Ru₃V in P6₃/mmc; r²SCAN; mean Bader charge (V) 1.16 e; mean Bader charge (Ru) -0.39 e